According to r2SCAN+rVV10, MoO<sub>2</sub>Cl<sub>2</sub> adsorbate on bixbyite In<sub>2</sub>O<sub>3</sub>(111) bearing 3.4 bridging F per nm² from fluorination (non-dissociative adsorption, θ = 0.56 nm⁻²) (remark: a bond of the surface opens) has a shortest bond from adsorbate Cl to surface In of 2.65 Å, a shortest bond from adsorbate Mo to surface O of 2.40 Å, a shortest bond from adsorbate O to surface In of 2.26 Å, a shortest bond from adsorbate Mo to surface F of 1.98 Å, a largest change in Mo-Cl bond length on adsorption of 0.247 Å and a largest change in Mo-O bond length on adsorption of 0.050 Å.

At the r2SCAN+rVV10 level, atomic Cl adsorbed on the clean InP(110) surface (surface coverage 0.68 /nm²) shows a shortest bond from adsorbate Cl to surface In of 2.38 Å.

At the r2SCAN+rVV10 level, TaCl5 adsorbed on amorphous InGaZnO4 with 6.9 OH per nm² (coverage 0.86 per nm², intact) (remark: one small patch, and a learned potential made the glass; the surface is metastable, as it has a lower form; at best metastable, as a reacted form is lower in r2SCAN+rVV10; a bond of the surface opens) shows a shortest bond from adsorbate Cl to surface In of 2.59 Å, a shortest bond from adsorbate Cl to surface Zn of 2.31 Å, a shortest bond from adsorbate Ta to surface O of 1.82 Å, a shortest hydrogen bond (O-H···Cl, from the surface's H to the acceptor) of 2.35 Å and a largest change in Ta-Cl bond length on adsorption of 0.310 Å.

At the r2SCAN+rVV10 level, BCl<sub>3</sub> adsorbed on the clean In<sub>0.5</sub>Ga<sub>0.5</sub>As(110) surface (non-dissociative adsorption, θ = 0.69 nm⁻²) (remark: the alloy is an ordered stand-in) shows a shortest bond from adsorbate Cl to surface In of 2.81 Å, a shortest bond from adsorbate B to surface As of 2.12 Å and a largest change in B-Cl bond length on adsorption of 0.171 Å.